compound & case & theory & remark & transition-state energy relative to that on the clean surface, both referenced to the gas phase [eV] \\
\hline
H loss from SiH₃N(CH₃)₂* to give SiH₂N(CH₃)₂* and H* on the Si-terminated (112) facet of tetragonal-phase WSi₂ already carrying 18.5 W adatoms per nm² & 1.24 nm² cell & optB88-vdW//rev-vdW-DF2 & the same calculation in rev-vdW-DF2 missed its lab check on clean surfaces' barriers; the saddle has no imaginary mode on a rigid slab; the layer is metastable; it binds differently on the clean surface & -2.72 \\